Relaxed structures from a DFT study of the reaction O-H* + O-Ta(NtBu)(NEt2)2* → (O)2Ta(NtBu)(NEt2)* + HNEt2 (later ligand exchange; following O-H* + Ta(NtBu)(NEt2)3 → O-Ta(NtBu)(NEt2)2* + HNEt2; the grafted Ta is bonded to two O of the surface) on amorphous InGaZnO4 with 6.9 OH per nm²

They can include metastable forms and reference structures, such as a clean host or a free molecule. Learned potentials proposed many of the starting structures, and made any amorphous part.

A slab (C12Ga12H42In12N3O55TaZn12), relaxed in r2SCAN+rVV10 with the first 49 atoms held:
149
Lattice="10.829 0 0 0.3179 10.7511 0 0 0 30" pbc="T T F"
H 6.159 1.301 6.038
H 9.985 6.903 6
O 6.706 1.677 6.732
H 1.832 8.44 6.737
O 10.09 6.826 6.95
O 8.868 9.608 7.05
H 6.772 5.285 7.134
O 2.513 8.651 7.381
H 3.297 10.146 7.561
Zn 3.717 7.121 7.902
Zn 6.086 3.032 8.03
O 6.423 4.947 7.963
O 2.601 5.678 8.016
In 7.698 0.346 8.124
Zn 0.766 6.134 8.088
Ga 9.493 8.29 8.071
O 3.888 10.652 8.162
O 5.386 7.717 8.442
O 4.489 2.702 9.114
O 0.259 7.92 9.051
O 1.716 3.176 9.243
Zn 1.709 9.127 9.236
Ga 4.83 9.322 9.173
O 7.258 2.042 9.269
In 2.622 1.39 9.402
H 9.552 5.044 9.396
O 10.501 5.272 9.447
O 8.415 7.617 9.45
O 6.345 10.305 9.376
In 3.377 4.463 9.578
In 6.727 6.307 9.645
O 9.246 10.39 9.787
O 0.994 0.127 9.881
O 3.435 8.628 10.243
In 5.629 1.426 10.6
O 8.09 4.944 10.619
O 4.987 5.459 10.582
Ga 10.218 0.599 10.681
O 9.913 2.411 10.734
Zn 8.079 2.971 10.749
In 10.23 7.105 10.838
In 7.68 9.351 10.783
In 0.573 3.853 10.89
O 3.678 0.929 11.12
O 2.184 5.177 11.183
Zn 4.381 7.154 11.381
O 6.286 7.765 11.385
O 6.467 2.804 11.964
Zn 2.419 8.978 11.968
O 0.553 8.519 11.875
O 6.567 0.064 11.974
O 1.536 2.343 12.11
O 10.392 5.538 12.201
Zn 5.666 4.56 12.29
Ga 8.676 4.976 12.429
O 9.968 0.339 12.53
O 8.755 8.311 12.481
Ga 2.891 1.201 12.881
O 3.32 7.332 12.906
Ga 7.094 7.535 13.049
Ga 10.281 9.333 13.107
O 8.914 3.314 13.212
O 7.184 5.712 13.217
In 2.331 5.435 13.263
O 3.036 10.122 13.325
In 10.757 2.179 13.449
In 6.528 1.238 13.609
O 4.292 4.632 13.689
O 4.445 1.679 13.894
O 6.008 8.369 14.241
Zn 4.092 8.64 14.175
O 1.617 1.359 14.493
O 0.95 4.076 14.453
O 1.219 6.648 14.656
Ga 4.751 3.261 14.809
O 10.737 9.551 14.878
O 6.617 2.875 15.023
Ga 8.398 3.378 15.012
O 7.779 10.697 15
H 1.732 7.316 15.159
Zn 1.84 10.31 15.221
H 5.973 5.921 15.384
O 9.722 2.118 15.454
O 9.074 4.991 15.588
Ga 0.178 5.386 15.617
Ga 6.916 9.201 15.632
Zn 9.226 0.298 15.726
O 2.851 8.69 15.705
O 8.193 7.92 16.025
In 1.422 2.623 16.133
O 3.583 3.223 16.283
O 6.239 5.63 16.266
Zn 10.12 8.374 16.353
H 3.366 8.791 16.516
Ga 7.968 6.167 16.565
O 5.578 9.568 16.81
H 3.703 3.992 16.853
O 1.371 0.7 17.018
O 10.565 6.661 16.993
H 5.483 10.515 16.953
O 0.742 4.319 17.152
O 9.95 10.07 17.385
H 0.609 0.442 17.556
H 2.773 7.071 17.999
H 9.302 10.099 18.094
H 6.393 7.777 18.21
H 7.706 3.802 18.427
H 6.401 4.971 18.519
N 8.361 5.787 18.485
Ta 10.531 5.245 18.59
H 0.652 8.184 18.591
H 9.703 1.526 18.723
H 3.112 8.665 18.707
H 8.87 7.784 18.845
C 7.391 4.729 18.917
C 2.711 7.668 18.912
H 1.383 1.921 19.175
C 6.756 7.613 19.225
C 8.17 7.052 19.26
C 1.264 7.753 19.383
N 10.437 3.843 19.713
H 6.046 6.96 19.731
H 3.349 7.203 19.667
H 6.735 8.581 19.731
C 9.544 1.596 19.801
N 0.72 6.448 19.785
H 8.519 1.928 19.978
H 9.669 0.6 20.239
C 1.144 2.056 20.231
H 1.19 8.436 20.24
H 8.478 6.883 20.296
C 10.544 2.59 20.407
C 7.31 4.513 20.416
H 6.729 3.611 20.62
H 1.266 1.091 20.732
H 1.862 2.76 20.658
H 8.306 4.383 20.834
H 6.818 5.341 20.927
H 1.296 5.051 21.236
C 1.113 6.122 21.163
H 2.059 6.628 21.395
C 10.266 2.748 21.909
H 9.968 5.96 22.007
H 9.246 3.087 22.095
H 10.643 7.596 22.082
C 10.882 6.534 22.174
H 10.4 1.79 22.418
H 0.125 3.468 22.354
H 0.391 6.349 23.196

A slab (C8Ga12H31In12N2O55TaZn12), relaxed in r2SCAN+rVV10 with the first 49 atoms held:
133
Lattice="10.829 0 0 0.3179 10.7511 0 0 0 30" pbc="T T F"
H 6.159 1.301 6.038
H 9.985 6.903 6
O 6.706 1.677 6.732
H 1.832 8.44 6.737
O 10.09 6.826 6.95
O 8.868 9.608 7.05
H 6.772 5.285 7.134
O 2.513 8.651 7.381
H 3.297 10.146 7.561
Zn 3.717 7.121 7.902
Zn 6.086 3.032 8.03
O 6.423 4.947 7.963
O 2.601 5.678 8.016
In 7.698 0.346 8.124
Zn 0.766 6.134 8.088
Ga 9.493 8.29 8.071
O 3.888 10.652 8.162
O 5.386 7.717 8.442
O 4.489 2.702 9.114
O 0.259 7.92 9.051
O 1.716 3.176 9.243
Zn 1.709 9.127 9.236
Ga 4.83 9.322 9.173
O 7.258 2.042 9.269
In 2.622 1.39 9.402
H 9.552 5.044 9.396
O 10.501 5.272 9.447
O 8.415 7.617 9.45
O 6.345 10.305 9.376
In 3.377 4.463 9.578
In 6.727 6.307 9.645
O 9.246 10.39 9.787
O 0.994 0.127 9.881
O 3.435 8.628 10.243
In 5.629 1.426 10.6
O 8.09 4.944 10.619
O 4.987 5.459 10.582
Ga 10.218 0.599 10.681
O 9.913 2.411 10.734
Zn 8.079 2.971 10.749
In 10.23 7.105 10.838
In 7.68 9.351 10.783
In 0.573 3.853 10.89
O 3.678 0.929 11.12
O 2.184 5.177 11.183
Zn 4.381 7.154 11.381
O 6.286 7.765 11.385
O 6.467 2.804 11.964
Zn 2.419 8.978 11.968
O 0.553 8.513 11.888
O 6.582 0.073 11.98
O 1.533 2.331 12.095
O 10.393 5.539 12.203
Zn 5.672 4.565 12.29
Ga 8.675 4.982 12.44
O 9.957 0.341 12.526
O 8.75 8.312 12.493
Ga 2.883 1.194 12.871
O 3.327 7.338 12.906
Ga 7.081 7.532 13.061
Ga 10.273 9.34 13.104
O 8.894 3.293 13.185
O 7.163 5.71 13.193
In 2.343 5.435 13.255
O 3.034 10.118 13.327
In 10.75 2.183 13.435
In 6.545 1.261 13.611
O 4.27 4.599 13.664
O 4.449 1.642 13.885
Zn 4.105 8.642 14.171
O 6.025 8.398 14.257
O 0.966 4.062 14.431
O 1.606 1.362 14.48
O 1.33 6.613 14.734
Ga 4.7 3.227 14.778
O 10.743 9.601 14.867
O 6.592 2.958 15.027
Ga 8.394 3.421 14.99
O 7.746 10.736 15.055
H 1.84 7.297 15.221
Zn 1.873 10.316 15.213
O 9.079 5.098 15.347
O 9.71 2.159 15.451
Ga 0.218 5.356 15.594
Zn 9.2 0.344 15.74
O 2.877 8.693 15.718
Ga 6.888 9.223 15.677
In 1.375 2.591 16.142
O 8.19 7.989 16.123
O 3.544 3.192 16.262
Zn 10.237 8.486 16.383
H 3.414 8.83 16.512
Ga 8.577 6.315 16.69
O 5.524 9.496 16.84
H 3.682 3.895 16.906
O 10.461 6.676 16.906
O 1.386 0.679 17.016
O 0.635 4.267 17.146
H 5.495 10.391 17.19
O 10.036 10.154 17.395
H 0.591 0.404 17.5
H 1.897 7.505 18.013
H 9.44 10.161 18.148
O 8.465 5.346 18.201
H 8.875 1.489 18.637
Ta 10.312 4.929 18.666
H 1.859 9.097 18.797
C 1.803 8.018 18.973
H 10.48 7.964 19.009
H 0.497 1.11 19.432
C 0.486 7.639 19.637
H 2.653 7.732 19.595
C 8.611 1.651 19.685
H 7.744 2.313 19.713
N 10.149 3.496 19.705
N 0.368 6.203 19.91
H 8.339 0.696 20.147
C 0.165 1.345 20.444
C 9.797 2.302 20.412
H 0.377 8.19 20.579
H 10.74 0.413 20.955
H 1.002 1.81 20.968
C 0.872 5.861 21.244
H 1.12 4.799 21.258
H 1.807 6.41 21.426
C 9.385 2.651 21.847
H 8.539 3.34 21.84
H 9.784 5.596 22.189
H 9.1 1.75 22.395
H 10.214 3.128 22.374
C 10.7 6.165 22.351
H 10.44 7.225 22.381
H 0.28 5.895 23.328

A slab (C8Ga12H31In12N2O55TaZn12), relaxed in r2SCAN+rVV10 with the first 49 atoms held:
133
Lattice="10.829 0 0 0.3179 10.7511 0 0 0 30" pbc="T T F"
H 6.159 1.301 6.038
H 9.985 6.903 6
O 6.706 1.677 6.732
H 1.832 8.44 6.737
O 10.09 6.826 6.95
O 8.868 9.608 7.05
H 6.772 5.285 7.134
O 2.513 8.651 7.381
H 3.297 10.146 7.561
Zn 3.717 7.121 7.902
Zn 6.086 3.032 8.03
O 6.423 4.947 7.963
O 2.601 5.678 8.016
In 7.698 0.346 8.124
Zn 0.766 6.134 8.088
Ga 9.493 8.29 8.071
O 3.888 10.652 8.162
O 5.386 7.717 8.442
O 4.489 2.702 9.114
O 0.259 7.92 9.051
O 1.716 3.176 9.243
Zn 1.709 9.127 9.236
Ga 4.83 9.322 9.173
O 7.258 2.042 9.269
In 2.622 1.39 9.402
H 9.552 5.044 9.396
O 10.501 5.272 9.447
O 8.415 7.617 9.45
O 6.345 10.305 9.376
In 3.377 4.463 9.578
In 6.727 6.307 9.645
O 9.246 10.39 9.787
O 0.994 0.127 9.881
O 3.435 8.628 10.243
In 5.629 1.426 10.6
O 8.09 4.944 10.619
O 4.987 5.459 10.582
Ga 10.218 0.599 10.681
O 9.913 2.411 10.734
Zn 8.079 2.971 10.749
In 10.23 7.105 10.838
In 7.68 9.351 10.783
In 0.573 3.853 10.89
O 3.678 0.929 11.12
O 2.184 5.177 11.183
Zn 4.381 7.154 11.381
O 6.286 7.765 11.385
O 6.467 2.804 11.964
Zn 2.419 8.978 11.968
O 0.553 8.513 11.888
O 6.581 0.072 11.98
O 1.532 2.33 12.094
O 10.392 5.54 12.203
Zn 5.674 4.567 12.292
Ga 8.675 4.983 12.438
O 9.955 0.341 12.526
O 8.749 8.313 12.495
Ga 2.882 1.193 12.871
O 3.328 7.337 12.907
Ga 7.08 7.533 13.061
Ga 10.273 9.34 13.105
O 8.894 3.296 13.187
O 7.163 5.71 13.194
In 2.344 5.434 13.254
O 3.036 10.116 13.328
In 10.748 2.183 13.433
In 6.543 1.26 13.612
O 4.271 4.6 13.665
O 4.447 1.643 13.885
Zn 4.105 8.638 14.175
O 6.026 8.396 14.26
O 0.966 4.063 14.426
O 1.604 1.36 14.477
O 1.325 6.616 14.726
Ga 4.7 3.227 14.779
O 10.743 9.603 14.867
O 6.591 2.957 15.028
Ga 8.393 3.421 14.993
O 7.744 10.735 15.057
H 1.837 7.293 15.22
Zn 1.873 10.314 15.212
O 9.709 2.157 15.45
O 9.075 5.094 15.364
Ga 0.217 5.357 15.589
Zn 9.198 0.344 15.744
O 2.879 8.694 15.725
Ga 6.888 9.222 15.681
In 1.379 2.589 16.137
O 8.19 7.992 16.135
O 3.544 3.191 16.263
Zn 10.243 8.489 16.385
H 3.423 8.841 16.513
Ga 8.586 6.322 16.704
O 5.52 9.496 16.84
H 3.686 3.883 16.917
O 10.47 6.68 16.901
O 1.39 0.681 17.016
O 0.633 4.259 17.133
H 5.492 10.39 17.193
O 10.035 10.154 17.399
H 0.598 0.411 17.506
H 1.915 7.701 18.127
O 8.482 5.37 18.23
H 9.435 10.157 18.15
H 8.852 1.477 18.634
Ta 10.325 4.91 18.661
H 1.659 9.241 18.974
H 10.431 7.864 19.078
C 1.733 8.158 19.103
H 0.453 1.044 19.473
C 8.576 1.67 19.674
H 7.735 2.365 19.672
N 10.172 3.465 19.685
C 0.454 7.591 19.709
H 2.596 7.955 19.74
H 3.165 5.55 19.913
N 0.468 6.14 19.878
H 2.254 4.031 19.997
H 8.261 0.736 20.151
C 9.773 2.296 20.407
C 0.107 1.3 20.475
C 2.54 4.926 20.556
H 0.267 8.06 20.686
H 10.639 0.38 20.987
H 0.948 1.74 21.016
C 1.292 5.68 21
H 3.135 4.611 21.417
H 0.69 5.027 21.64
H 1.584 6.547 21.605
C 9.35 2.69 21.827
H 8.545 3.425 21.789
H 9.005 1.817 22.386
H 10.193 3.13 22.364

A slab (C8Ga12H31In12N2O55TaZn12), relaxed in r2SCAN+rVV10 with the first 49 atoms held:
133
Lattice="10.829 0 0 0.3179 10.7511 0 0 0 30" pbc="T T F"
H 6.159 1.301 6.038
H 9.985 6.903 6
O 6.706 1.677 6.732
H 1.832 8.44 6.737
O 10.09 6.826 6.95
O 8.868 9.608 7.05
H 6.772 5.285 7.134
O 2.513 8.651 7.381
H 3.297 10.146 7.561
Zn 3.717 7.121 7.902
Zn 6.086 3.032 8.03
O 6.423 4.947 7.963
O 2.601 5.678 8.016
In 7.698 0.346 8.124
Zn 0.766 6.134 8.088
Ga 9.493 8.29 8.071
O 3.888 10.652 8.162
O 5.386 7.717 8.442
O 4.489 2.702 9.114
O 0.259 7.92 9.051
O 1.716 3.176 9.243
Zn 1.709 9.127 9.236
Ga 4.83 9.322 9.173
O 7.258 2.042 9.269
In 2.622 1.39 9.402
H 9.552 5.044 9.396
O 10.501 5.272 9.447
O 8.415 7.617 9.45
O 6.345 10.305 9.376
In 3.377 4.463 9.578
In 6.727 6.307 9.645
O 9.246 10.39 9.787
O 0.994 0.127 9.881
O 3.435 8.628 10.243
In 5.629 1.426 10.6
O 8.09 4.944 10.619
O 4.987 5.459 10.582
Ga 10.218 0.599 10.681
O 9.913 2.411 10.734
Zn 8.079 2.971 10.749
In 10.23 7.105 10.838
In 7.68 9.351 10.783
In 0.573 3.853 10.89
O 3.678 0.929 11.12
O 2.184 5.177 11.183
Zn 4.381 7.154 11.381
O 6.286 7.765 11.385
O 6.467 2.804 11.964
Zn 2.419 8.978 11.968
O 0.553 8.514 11.885
O 6.581 0.072 11.978
O 1.532 2.334 12.101
O 10.395 5.539 12.203
Zn 5.674 4.566 12.29
Ga 8.677 4.983 12.437
O 9.957 0.343 12.526
O 8.75 8.311 12.493
Ga 2.882 1.194 12.872
O 3.326 7.338 12.906
Ga 7.081 7.531 13.061
Ga 10.273 9.341 13.101
O 8.899 3.298 13.188
O 7.166 5.708 13.195
In 2.342 5.436 13.255
O 3.031 10.12 13.325
In 10.751 2.182 13.441
In 6.543 1.255 13.613
O 4.27 4.601 13.662
O 4.448 1.642 13.887
Zn 4.106 8.646 14.169
O 6.024 8.395 14.256
O 0.968 4.063 14.442
O 1.609 1.364 14.489
O 1.321 6.616 14.727
Ga 4.704 3.229 14.775
O 10.742 9.604 14.864
O 6.594 2.953 15.027
Ga 8.395 3.422 14.992
O 7.74 10.722 15.051
H 1.832 7.301 15.212
Zn 1.862 10.317 15.219
O 9.08 5.088 15.38
O 9.709 2.158 15.45
Ga 0.22 5.357 15.604
Zn 9.191 0.35 15.742
O 2.88 8.701 15.713
Ga 6.888 9.208 15.683
In 1.389 2.604 16.147
O 8.174 7.96 16.137
O 3.556 3.199 16.265
Zn 10.218 8.483 16.364
H 3.415 8.833 16.509
Ga 8.59 6.301 16.732
H 3.693 3.907 16.903
O 10.475 6.684 16.909
O 5.532 9.491 16.854
O 1.396 0.692 17.015
O 0.661 4.28 17.162
H 5.475 10.403 17.153
O 9.953 10.133 17.387
H 0.666 0.456 17.604
H 1.921 7.613 17.946
H 9.307 10.088 18.098
O 8.528 5.353 18.263
Ta 10.392 4.991 18.706
H 1.86 9.228 18.681
H 10.501 8.059 18.94
C 1.822 8.155 18.889
H 10.053 1.135 19.001
H 2.68 7.902 19.516
C 0.516 7.769 19.57
H 0.798 1.285 19.802
N 10.306 3.619 19.834
N 0.436 6.339 19.884
C 10.548 1.227 19.969
H 8.014 2.275 19.957
H 0.401 8.342 20.498
H 10.336 0.329 20.556
C 10.046 2.488 20.675
C 8.535 2.38 20.911
C 0.948 6.063 21.23
H 1.245 5.017 21.282
H 8.164 3.284 21.397
H 1.854 6.661 21.398
H 8.298 1.52 21.543
H 1.021 2.716 21.859
C 10.773 2.639 22.016
H 9.858 5.757 22.159
C 10.755 6.358 22.321
H 10.46 7.409 22.324
H 10.433 3.532 22.542
H 10.58 1.771 22.651
H 0.331 6.122 23.307

A slab (C8Ga12H31In12N2O55TaZn12), relaxed in r2SCAN+rVV10 with the first 49 atoms held:
133
Lattice="10.829 0 0 0.3179 10.7511 0 0 0 30" pbc="T T F"
H 6.159 1.301 6.038
H 9.985 6.903 6
O 6.706 1.677 6.732
H 1.832 8.44 6.737
O 10.09 6.826 6.95
O 8.868 9.608 7.05
H 6.772 5.285 7.134
O 2.513 8.651 7.381
H 3.297 10.146 7.561
Zn 3.717 7.121 7.902
Zn 6.086 3.032 8.03
O 6.423 4.947 7.963
O 2.601 5.678 8.016
In 7.698 0.346 8.124
Zn 0.766 6.134 8.088
Ga 9.493 8.29 8.071
O 3.888 10.652 8.162
O 5.386 7.717 8.442
O 4.489 2.702 9.114
O 0.259 7.92 9.051
O 1.716 3.176 9.243
Zn 1.709 9.127 9.236
Ga 4.83 9.322 9.173
O 7.258 2.042 9.269
In 2.622 1.39 9.402
H 9.552 5.044 9.396
O 10.501 5.272 9.447
O 8.415 7.617 9.45
O 6.345 10.305 9.376
In 3.377 4.463 9.578
In 6.727 6.307 9.645
O 9.246 10.39 9.787
O 0.994 0.127 9.881
O 3.435 8.628 10.243
In 5.629 1.426 10.6
O 8.09 4.944 10.619
O 4.987 5.459 10.582
Ga 10.218 0.599 10.681
O 9.913 2.411 10.734
Zn 8.079 2.971 10.749
In 10.23 7.105 10.838
In 7.68 9.351 10.783
In 0.573 3.853 10.89
O 3.678 0.929 11.12
O 2.184 5.177 11.183
Zn 4.381 7.154 11.381
O 6.286 7.765 11.385
O 6.467 2.804 11.964
Zn 2.419 8.978 11.968
O 0.553 8.512 11.888
O 6.582 0.072 11.98
O 1.533 2.331 12.095
O 10.393 5.538 12.203
Zn 5.673 4.567 12.291
Ga 8.675 4.982 12.44
O 9.957 0.341 12.526
O 8.749 8.312 12.494
Ga 2.883 1.193 12.871
O 3.327 7.337 12.907
Ga 7.08 7.533 13.061
Ga 10.273 9.339 13.104
O 8.893 3.29 13.183
O 7.162 5.71 13.194
In 2.343 5.435 13.255
O 3.034 10.117 13.329
In 10.749 2.182 13.433
In 6.546 1.264 13.609
O 4.27 4.601 13.664
O 4.449 1.643 13.885
Zn 4.104 8.639 14.174
O 6.024 8.4 14.255
O 0.97 4.062 14.432
O 1.604 1.361 14.479
O 1.326 6.615 14.733
Ga 4.699 3.228 14.778
O 10.745 9.601 14.867
O 6.592 2.96 15.027
Ga 8.394 3.42 14.99
O 7.749 10.742 15.053
H 1.838 7.295 15.222
Zn 1.875 10.315 15.211
O 9.081 5.098 15.335
O 9.711 2.159 15.451
Ga 0.217 5.354 15.592
Zn 9.204 0.343 15.743
O 2.876 8.691 15.723
Ga 6.888 9.231 15.672
In 1.376 2.589 16.141
O 8.192 7.996 16.109
O 3.544 3.194 16.262
Zn 10.241 8.484 16.382
H 3.413 8.83 16.517
Ga 8.571 6.321 16.67
O 5.529 9.503 16.84
H 3.683 3.897 16.906
O 10.455 6.673 16.904
O 1.398 0.679 17.017
O 0.624 4.258 17.144
H 5.495 10.401 17.181
O 10.04 10.15 17.395
H 0.611 0.405 17.512
H 1.899 7.426 18.06
H 9.441 10.161 18.147
O 8.438 5.347 18.176
H 8.709 1.552 18.427
Ta 10.272 4.896 18.65
H 1.885 9.008 18.863
C 1.806 7.929 19.025
H 10.484 7.919 19.037
H 0.206 0.966 19.429
C 8.363 1.744 19.446
H 7.572 2.495 19.392
N 10.045 3.444 19.651
C 0.474 7.57 19.672
H 2.643 7.618 19.653
H 7.945 0.825 19.871
N 0.324 6.134 19.931
C 9.531 2.272 20.294
C 10.629 1.21 20.412
H 0.367 8.114 20.618
H 10.243 0.294 20.868
H 0.62 1.583 21.028
H 1.014 4.7 21.278
C 0.79 5.767 21.271
H 1.731 6.294 21.481
H 8.247 3.401 21.623
C 9.02 2.634 21.693
H 8.599 1.756 22.189
H 9.675 5.529 22.168
H 9.836 3.021 22.306
C 10.598 6.079 22.359
H 10.359 7.143 22.394
H 10.978 5.79 23.342

A slab (C8Ga12H31In12N2O55TaZn12), relaxed in r2SCAN+rVV10 with the first 49 atoms held:
133
Lattice="10.829 0 0 0.3179 10.7511 0 0 0 30" pbc="T T F"
H 6.159 1.301 6.038
H 9.985 6.903 6
O 6.706 1.677 6.732
H 1.832 8.44 6.737
O 10.09 6.826 6.95
O 8.868 9.608 7.05
H 6.772 5.285 7.134
O 2.513 8.651 7.381
H 3.297 10.146 7.561
Zn 3.717 7.121 7.902
Zn 6.086 3.032 8.03
O 6.423 4.947 7.963
O 2.601 5.678 8.016
In 7.698 0.346 8.124
Zn 0.766 6.134 8.088
Ga 9.493 8.29 8.071
O 3.888 10.652 8.162
O 5.386 7.717 8.442
O 4.489 2.702 9.114
O 0.259 7.92 9.051
O 1.716 3.176 9.243
Zn 1.709 9.127 9.236
Ga 4.83 9.322 9.173
O 7.258 2.042 9.269
In 2.622 1.39 9.402
H 9.552 5.044 9.396
O 10.501 5.272 9.447
O 8.415 7.617 9.45
O 6.345 10.305 9.376
In 3.377 4.463 9.578
In 6.727 6.307 9.645
O 9.246 10.39 9.787
O 0.994 0.127 9.881
O 3.435 8.628 10.243
In 5.629 1.426 10.6
O 8.09 4.944 10.619
O 4.987 5.459 10.582
Ga 10.218 0.599 10.681
O 9.913 2.411 10.734
Zn 8.079 2.971 10.749
In 10.23 7.105 10.838
In 7.68 9.351 10.783
In 0.573 3.853 10.89
O 3.678 0.929 11.12
O 2.184 5.177 11.183
Zn 4.381 7.154 11.381
O 6.286 7.765 11.385
O 6.467 2.804 11.964
Zn 2.419 8.978 11.968
O 0.553 8.512 11.888
O 6.582 0.073 11.98
O 1.533 2.331 12.095
O 10.393 5.539 12.203
Zn 5.673 4.566 12.291
Ga 8.675 4.982 12.44
O 9.957 0.341 12.526
O 8.749 8.312 12.494
Ga 2.883 1.193 12.871
O 3.327 7.337 12.907
Ga 7.081 7.533 13.061
Ga 10.273 9.339 13.104
O 8.893 3.291 13.184
O 7.163 5.71 13.194
In 2.343 5.434 13.255
O 3.034 10.117 13.328
In 10.75 2.182 13.434
In 6.546 1.263 13.61
O 4.27 4.6 13.664
O 4.449 1.643 13.884
Zn 4.104 8.639 14.174
O 6.024 8.4 14.255
O 0.97 4.062 14.431
O 1.606 1.361 14.479
O 1.327 6.614 14.733
Ga 4.7 3.227 14.777
O 10.745 9.601 14.867
O 6.592 2.96 15.026
Ga 8.394 3.419 14.99
O 7.747 10.74 15.054
H 1.839 7.294 15.223
Zn 1.874 10.314 15.211
O 9.081 5.097 15.337
O 9.71 2.158 15.45
Ga 0.218 5.354 15.593
Zn 9.202 0.343 15.743
O 2.877 8.691 15.723
Ga 6.888 9.228 15.674
In 1.379 2.589 16.142
O 8.192 7.994 16.112
O 3.545 3.192 16.262
Zn 10.242 8.484 16.383
H 3.414 8.831 16.516
Ga 8.573 6.32 16.673
O 5.527 9.498 16.841
H 3.689 3.89 16.91
O 10.455 6.672 16.903
O 1.398 0.678 17.017
O 0.625 4.257 17.143
H 5.497 10.392 17.192
O 10.041 10.15 17.395
H 0.61 0.404 17.509
H 1.866 7.469 18.057
H 9.443 10.159 18.148
O 8.441 5.346 18.18
H 8.706 1.548 18.447
Ta 10.275 4.892 18.653
H 1.821 9.046 18.869
H 10.445 7.906 19.044
C 1.766 7.964 19.025
H 0.212 0.959 19.421
H 7.576 2.481 19.43
C 8.372 1.735 19.471
H 2.613 7.669 19.647
N 10.055 3.439 19.653
C 0.445 7.574 19.676
H 7.967 0.811 19.898
N 0.325 6.134 19.93
C 9.549 2.267 20.303
C 10.65 1.206 20.409
H 0.328 8.114 20.623
H 10.27 0.291 20.873
H 0.65 1.58 21.012
H 1.049 4.701 21.259
C 0.819 5.767 21.26
H 1.762 6.297 21.451
H 8.28 3.396 21.648
C 9.055 2.631 21.708
H 8.643 1.753 22.212
H 9.727 5.516 22.201
H 9.878 3.019 22.31
C 10.65 6.071 22.37
H 10.406 7.133 22.415
H 0.227 5.783 23.343
